Calculated properties

- a-InGaZnO (In:Ga:Zn = 3:1:1), O atom (bonded to 2 In and 1 Ga; 3.11 Å from the defect) at an O vacancy holding two H (charge 0; as two H on metals; the missing O was bonded to 4 In; nearest metals In at 2.1 Å, In at 2.2 Å, In at 2.4 Å, In at 2.6 Å and In at 3.8 Å): r2SCAN (remark: not checked against measurements; a learned potential made the glass; the structure isn't a minimum in HSE06; with the core hole its sign may differ) initial-state O 1s binding-energy shift (relative to its element's mean in the defect-free film) 0.03 eV, initial-state O 1s binding-energy shift (relative to the same atom without the defect) 0.00 eV
- MoBr<sub>4</sub>* → MoBr<sub>3</sub>* + Br* over Si-terminated tetragonal MoSi<sub>2</sub>(112) in the presence of 6.5 CH<sub>3</sub> per nm², A = 1.24 nm²: rev-vdW-DF2 (remark: this method missed its lab check on clean surfaces' barriers; the surface itself rearranges; the layer rearranges into a higher form than its reference, and a lower one may exist; an adsorbed state may be short-lived; the layer has a lower arrangement that the search missed; may include a further rebuilding of the surface) activation barrier from the adsorbed reactant 0.72 eV
- AlN (space group P6<sub>3</sub>mc), Mg interstitial at an a-type TED, Burgers vector 1/3⟨11-20⟩, line along [0001], glide plane (1-100), core structure: 4 ring, one defect per 10.0 Å of line: r2SCAN distance from Mg to its nearest atom (in the bulk, charge +2) 2.01 Å, Löwdin charge of Mg (in the bulk, charge +2) 1.74 e
- silicon-rich a-SiN:H ([H] = 13 at.%, cell composition Si<sub>52</sub>N<sub>56</sub>H<sub>16</sub>), reaction Si-H + H2 → Si-H + H2 of one molecule with one Si-H bond, at one 1.5 Å bond picked for a low transition state, with the attacked Si bonded to 1 H, 1 N and 2 Si, and the leaving H to 1 Si: r2SCAN on r2SCAN+rVV10 geometries (remark: not checked against measurements; the glass is a bond-switching model) energy of the molecule beside the bond before it reacts (relative to the free gas and the empty glass) 1.49 eV
- TaN (space group P-62m), interstitial S, most stable site, S takes a site of N and pushes that atom out, S next to 5 Ta and 6 N, host N displaced off the lattice sites, S taken from S2 gas: r2SCAN (remark: not checked against measurements; the small cell strains the interstitial, raising its energy) solution energy (without zero-point energy) 3.85 eV, solution energy (with zero-point energy) 3.92 eV
- glassy In<sub>2</sub>O<sub>3</sub>, O atom (bonded to 4 In; 3.19 Å from the defect) at an O vacancy holding one H (charge +1; as H on metal; the missing O was bonded to 4 In; nearest metals In at 2.3 Å, In at 2.4 Å, In at 2.5 Å, In at 2.5 Å and In at 3.0 Å): r2SCAN (remark: such values missed their lab check; a learned potential made the glass) quadrupole coupling C_Q of ¹⁷O -1.40 MHz, field-gradient asymmetry η 0.74
- Zr(N(CH3)2)Cp adsorbed on Al-terminated D023-ZrAl3(110): r2SCAN+rVV10//rev-vdW-DF2 (remark: the same calculation in rev-vdW-DF2 missed its lab check) formation energy (against Zr(s), CH4(g), NH3(g) and H2(g)) 4.74 eV
- hydroxylated rutile-phase SnO<sub>2</sub>(110) with 4.7 and 4.7 nm⁻² of terminal and bridging OH respectively, after substituting Br for 2.3 nm⁻² of OH, reaction OH(surface) + 1/2 Br2(g) → Br(surface) + 1/2 O2(g) + 1/2 H2(g), cell area 1.29 nm²: r2SCAN+rVV10 (remark: not checked against measurements; sensitive to the slab's thickness) mean reaction energy (from zero up to this coverage) 1.51 eV
- Si, Pt on a lattice site next to S on a lattice site, charge -1, spin 1/2, about Cs symmetry, nucleus: Si with 4 Si at 2.36 to 2.37 Å, 3.83 Å from the atom with the most spin, mean of 2 alike: HSE06 (remark: this charge is never the stable one) net spin on the atom (in its Voronoi cell) 0.046 electrons, net s spin on the atom (in its PAW sphere) 0.005 electrons, net p spin on the atom (in its PAW sphere) 0.010 electrons, net d spin on the atom (in its PAW sphere) 0.003 electrons
- Co(0001) (clean surface), ordered monolayer of the carboxylic acid C11H5F17O2 (R-COOH → RCOO* + ½ H2, R = 1H,1H,2H,2H-perfluorodecyl): rev-vdW-DF2 (remark: not checked against measurements; a small difference, which magnifies errors) reaction energy per added molecule (on going from 2.72 to 3.17 per nm², negative if favourable) -2.1 eV, reaction energy per added molecule (on going from 3.17 to 3.81 per nm², negative if favourable) -1.7 eV
- B<sub>4</sub>C (space group Cm), Cl incorporated on the C sublattice, site 2a, first coordination shell 4 × B, average site–B distance 1.56 Å: r2SCAN (remark: this charge state isn't settled) displacement of the Cl atom from the lattice site (charge +3) 0.27 Å, displacement of the Cl atom from the lattice site (charge +2) 0.27 Å
- (2×2)-O_hcp/Ru(0001) at θ_O = 0.25, surface O atom (bonded to 3 Ru, and to Ru of the adsorbate; 0.1 Å above the adsorbate-free surface's top heavy atom) beside reacted (benzene)(1,3-cyclohexadiene)ruthenium (split into C6H8Ru (on O and Ru) and C6H6 (with no bond to the surface)), areal coverage of 0.99 per square nanometer: r2SCAN ΔSCF on r2SCAN+rVV10 geometries (remark: its lab check passed, but had no case like this; other products may be lower) core-level O 1s binding energy (from the Fermi level, calibrated to one measured line) 530.63 eV